Compound	Symmetry	System	Method	Remark	Result	observed
ZrTaSi$_2$	No. 25	under an applied pressure of 2.5 GPa	r2SCAN+SOC	-	average DOS within approximately ±0.4 eV of the Fermi level 0.433 states/eV per atom	-
HfZrV2O8	C222	-	PBEsol	doubtful	average DOS within approximately ±0.4 eV of the Fermi level 0.428 states/eV per atom; spin polarization around the Fermi energy 93.92 %	-
KCo2In9	P6/mmm	+3% biaxial strain in the (10-10) plane, other dimensions held	PBEsol	-	average DOS within approximately ±0.4 eV of the Fermi level 0.383 states/eV per atom; strain-induced change in total energy 13.62 meV/atom; avg. in-plane stress (+ = tension) 3.294 GPa	-
Hf$_3$Ti$_4$N$_7$	No. 12	-	PBEsol	-	average DOS within approximately ±0.4 eV of the Fermi level 0.396 states/eV per atom	-
AlGaNAs	No. 1	ordered, space group Cm, 67% unlike pairs	r2SCAN	-	average DOS within approximately ±0.4 eV of the Fermi level 0.101 states/eV per atom	-
Sb	R-3m	started as P21/m	PBE	doubtful	average DOS within approximately ±0.4 eV of the Fermi level 0.424 states/eV per atom	-
ZrTe$_2$	No. 64	-	r2SCAN+rVV10	-	average DOS within approximately ±0.4 eV of the Fermi level 0.236 states/eV per atom	-
Pd3Fe	P4/mmm	-	PBE	not the ground state	average DOS within approximately ±0.4 eV of the Fermi level 1.042 states/eV per atom; highest spin magnetic moment among all atomic sites 3.377 μB	Pd3Fe (Cu3Au type, Pm-3m): ordered moment = 3.1 μB (for Fe, atomically ordered, neutron diffraction)
delta3-MoN	-	-	PBE	-	average DOS within approximately ±0.4 eV of the Fermi level 0.386 states/eV per atom	-
W$_3$MoSe$_3$Te$_5$	No. 6	ε_[010] = -0.8%, uniaxial	r2SCAN	-	average DOS within approximately ±0.4 eV of the Fermi level 0.224 states/eV per atom	-
GaAl$_5$N$_4$As$_2$	No. 156	+3% biaxial strain in (0001), no Poisson relaxation	PBE	-	average DOS within approximately ±0.4 eV of the Fermi level 0.099 states/eV per atom; strain-induced change in total energy 19.64 meV/atom; avg. in-plane stress (+ = tension) 6.894 GPa	-
ZrMnCu2	P4mm	-	LDA	-	average DOS within approximately ±0.4 eV of the Fermi level 0.948 states/eV per atom; spin polarization around the Fermi energy -28.18 %; highest spin magnetic moment among all atomic sites 3.165 μB	-
CoCuTe$_4$	No. 14	(001) in-plane biaxial strain of +3%	PW91	-	average DOS within approximately ±0.4 eV of the Fermi level 0.476 states/eV per atom; strain-induced change in total energy 15.57 meV/atom; avg. in-plane stress (+ = tension) 3.384 GPa	-
LaMn$_2$Ge$_2$	No. 139	spin polarisation off	revPBE	-	average DOS within approximately ±0.4 eV of the Fermi level 1.394 states/eV per atom	-
Ga$_{12}$PbSn	No. 123	under an applied pressure of 6 GPa	PBEsol	doubtful	average DOS within approximately ±0.4 eV of the Fermi level 0.495 states/eV per atom	-
thiospinel CuV$_2$S$_4$	-	under an applied pressure of 1.5 GPa	PBEsol	-	average DOS within approximately ±0.4 eV of the Fermi level 0.824 states/eV per atom; spin polarization around the Fermi energy 59.66 %; highest spin magnetic moment among all atomic sites 1.241 μB	-
V2CoIrSi8	R3m	-	PW91	-	average DOS within approximately ±0.4 eV of the Fermi level 0.471 states/eV per atom	-
Na$_2$KTe$_3$	No. 189	-	LDA	-	average DOS within approximately ±0.4 eV of the Fermi level 0.432 states/eV per atom	-
Fe2GeC4	Fd-3m	-	PBEsol	-	average DOS within approximately ±0.4 eV of the Fermi level 0.595 states/eV per atom; spin polarization around the Fermi energy -6.96 %; highest spin magnetic moment among all atomic sites 1.401 μB	-
Y2Al2GeSi	C2/m	+3% biaxial strain in the (100) plane, other dimensions held	PBE	-	average DOS within approximately ±0.4 eV of the Fermi level 0.322 states/eV per atom; strain-induced change in total energy 22.11 meV/atom; avg. in-plane stress (+ = tension) 5.432 GPa	-
Au$_3$Al$_2$GaTe$_6$	No. 8	-	MS2	-	average DOS within approximately ±0.4 eV of the Fermi level 0.252 states/eV per atom	-
TaW$_3$S$_8$	No. 25	(010) in-plane biaxial strain of -3%	GFN1-xTB (tight binding)	-	average DOS within approximately ±0.4 eV of the Fermi level 0.371 states/eV per atom; strain-induced change in total energy 23.04 meV/atom; avg. in-plane stress (+ = tension) -7.738 GPa	-
Pd$_2$NiB$_3$	No. 63	ε_[010] = +3%, uniaxial	PBE	-	average DOS within approximately ±0.4 eV of the Fermi level 0.308 states/eV per atom	-
Zr$_8$Mo$_4$CN$_3$	No. 164	-	WC	-	average DOS within approximately ±0.4 eV of the Fermi level 0.953 states/eV per atom	-
Hf2WMo3N6	P3m1	-	LDA	-	average DOS within approximately ±0.4 eV of the Fermi level 0.400 states/eV per atom	-
Zr$_6$BSnSi	No. 190	-	LDA	doubtful	average DOS within approximately ±0.4 eV of the Fermi level 0.731 states/eV per atom	-
HgSe2	Pa-3	-	LDA (VWN)	-	average DOS within approximately ±0.4 eV of the Fermi level 0.247 states/eV per atom	-
Al$_3$B$_3$N$_5$As	No. 156	in the unit cell of Al$_3$B$_3$N$_5$P	LDA	doubtful: the cells may differ in a second way, such as a distortion that only some of them made, so their differences needn't come from the stated change	average DOS within approximately ±0.4 eV of the Fermi level 0.113 states/eV per atom	-
Ba2Ni5Ge4	C2/m	+1.6% biaxial strain in the (010) plane, other dimensions held	PBEsol	-	average DOS within approximately ±0.4 eV of the Fermi level 0.602 states/eV per atom; strain-induced change in total energy 5.037 meV/atom; avg. in-plane stress (+ = tension) 2.601 GPa	-
Nb$_4$AlC$_3$	No. 194	-	WC	-	average DOS within approximately ±0.4 eV of the Fermi level 0.288 states/eV per atom	-
Fe$_3$CoNi$_8$	No. 47	-	PBEsol	-	average DOS within approximately ±0.4 eV of the Fermi level 0.824 states/eV per atom; spin polarization around the Fermi energy -54.40 %; highest spin magnetic moment among all atomic sites 2.833 μB	-
Ga$_2$AlB$_3$N$_6$	No. 156	-	PBE+D3	-	average DOS within approximately ±0.4 eV of the Fermi level 0.258 states/eV per atom	-